Calculated properties

Calculations on PdRh3Ca2Ge4 in P-4m2 with r²SCAN yield a number of electrons in occupied 4d states per Rh atom of 8.5, a DOS-weighted average of E − EF over occupied Rh 4d states of -2.88 eV, a number of electrons in occupied 4d states per Pd atom of 9.3, a DOS-weighted average of E − EF over occupied Pd 4d states of -3.94 eV, a number of electrons in occupied 4s states per Ge atom of 1.5 and a DOS-weighted average of E − EF over occupied Ge 4s states of -9.22 eV.

Calculations on UFe2Ni in P4/mmm with r²SCAN yield an absorption cross section per particle volume (C_abs/V) for a small sphere immersed in water, 400 to 700 nm of 10 μm²/μm³ and an absorption cross section per particle volume (C_abs/V) for a small sphere immersed in water, 700 to 1350 nm of 3.8 μm²/μm³.

Calculations on Fe6CaGe6 in Immm with r²SCAN yield a plasma energy of 1.76 eV, a √⟨v_F²⟩ of 2.78 ×10⁵ m/s, a product of resistivity and mean free path of 45.9 ×10⁻¹⁶ Ω m², a lowest Drude plasma frequency of 1.62 eV, a Drude plasma energy (maximum over directions) of 1.88 eV and a product of bulk resistivity and mean free path (ρ0λ) along the optimal axis of 43.3 ×10⁻¹⁶ Ω m².

With r²SCAN, we obtain for CoNi14In in Amm2 a volume of 11.1 A^3/atom.